First-principles data

Formula & Case & Theory & Remark & Segregation energy from a substitutional site in bulk Cu (negative if bound) [eV] \\
\hline
Bi at the fcc Cu Σ7(111) twist grain boundary & one solute per 1.16 nm² of GB, occupying the Cu site that is most compressed & r2SCAN & this method missed its lab check & -0.04 \\